Calculated properties

formula & space group & system & method & remark & share of the mode's kinetic energy (on a P 2.54 Å from the defect's Mg) & angle of the motion from a ⟨100⟩ direction (for the defect's Si) [degrees] \\
\hline
zinc-blende InP & F-43m & Mg on In's site next to Si on In's site, charge 0, Cs symmetry, local vibrational mode: the 9th highest of 12 found about its light atoms, in a phonon gap & DFT-r2SCAN & further local modes may be missing & 0.03 & 18 \\